First-principles data

| Crystal | Space group | Theory | Result |
|---|---|---|---|
| Pd6Pt3Ga | P21/m | r²SCAN | Pd 4d contribution to N(EF) in states per eV per Pd atom 0.94; Pt 5d contribution to N(EF) in states per eV per Pt atom 1.52; Ga 4s contribution to N(EF) in states per eV per Ga atom 0.062; Ga 4p contribution to N(EF) in states per eV per Ga atom 0.17 |
| Y5Cu2Te2 | Cmce | r2SCAN+rVV10 | Y 4d contribution to N(EF) in states per eV per Y atom 0.90; Cu 3d contribution to N(EF) in states per eV per Cu atom 0.057; Te 5s contribution to N(EF) in states per eV per Te atom 0.012; Te 5p contribution to N(EF) in states per eV per Te atom 0.071 |
| Sc2MnRu5B2 | P4/mbm | r²SCAN | Sc 3d contribution to N(EF) in states per eV per Sc atom 0.32; Mn 3d contribution to N(EF) in states per eV per Mn atom 0.45; Ru 4d contribution to N(EF) in states per eV per Ru atom 0.83; B 2p contribution to N(EF) in states per eV per B atom 0.21 |
| C36 TiCo2 | - | r²SCAN | Ti 3d contribution to N(EF) in states per eV per Ti atom 0.98; Co 3d contribution to N(EF) in states per eV per Co atom 0.77 |
| EuCu4As2 | R-3m | r²SCAN | Eu 5d contribution to N(EF) in states per eV per Eu atom 0.37; Eu 4f contribution to N(EF) in states per eV per Eu atom 0.90; Cu 3d contribution to N(EF) in states per eV per Cu atom 0.066; As 4s contribution to N(EF) in states per eV per As atom 0.014; As 4p contribution to N(EF) in states per eV per As atom 0.21 |
| PtCu9Au2 | P4/mmm | r²SCAN | Pt 5d contribution to N(EF) in states per eV per Pt atom 0.19; Cu 3d contribution to N(EF) in states per eV per Cu atom 0.077; Au 5d contribution to N(EF) in states per eV per Au atom 0.052 |
| Sc5PtAu2 | Pbam | r²SCAN | Sc 3d contribution to N(EF) in states per eV per Sc atom 0.89; Pt 5d contribution to N(EF) in states per eV per Pt atom 0.064; Au 5d contribution to N(EF) in states per eV per Au atom 0.084 |
| Sr5Ca2Zn | Pbam | r²SCAN | Sr 4d contribution to N(EF) in states per eV per Sr atom 0.75; Ca 3d contribution to N(EF) in states per eV per Ca atom 0.56; Zn 3d contribution to N(EF) in states per eV per Zn atom 0.006 |